Simulation summary

We ran PBEsol on Au substituting for Ag in Ag2Ba3 (space group R-3) (1 in 12) and found that its substitution energy is -0.96 eV.
When Cl substituting for S (next to 3 Hf) in TaHfS2Se2 (space group P3m1) (1 in 8) is calculated with r²SCAN (remark: doubtful: it includes the strain energy of another functional's geometry), the substitution energy is 0.10 eV.